Computed values

compound, space group, system, functional, remark, result
Pb2MnMoO6, I4/m, -, PBEsol, doubtful, spin polarisation in the vicinity of the Fermi level -67.90 %; largest local magnetic moment (spin contribution) 3.413 μ_B
VPt3Se6Te2, P3m1, uniaxial strain ε = +2% along [11-20], SCAN+rVV10, -, spin polarisation in the vicinity of the Fermi level 42.31 %; largest local magnetic moment (spin contribution) 1.866 μ_B
MnAs2Se2, P-3m1, -, rev-vdW-DF2, doubtful, spin polarisation in the vicinity of the Fermi level -19.19 %
Ti2WPt3, P3m1, external pressure of 3 GPa, r2SCAN, -, spin polarisation in the vicinity of the Fermi level 18.44 %; largest local magnetic moment (spin contribution) 0.661 μ_B
V2GaS4, Fd-3m, -, PBEsol, not the ground state, spin polarisation in the vicinity of the Fermi level 76.54 %; G_VRH 18.79 GPa; E_Hill 52.71 GPa; C11 110.3 GPa; C12 80.16 GPa; C44 21.77 GPa
Eu2Rh2Al8SiGe3, I4mm, external pressure of 16 GPa, PBEsol, doubtful, spin polarisation in the vicinity of the Fermi level 61.13 %
TiScBr6, R-3, keeping the TiGaBr6 lattice, r2SCAN, -, spin polarisation in the vicinity of the Fermi level 100 %; largest local magnetic moment (spin contribution) 0.923 μ_B
SnV2S6, C2/m, FM, OFR2, -, spin polarisation in the vicinity of the Fermi level 59.44 %; largest local magnetic moment (spin contribution) 1.057 μ_B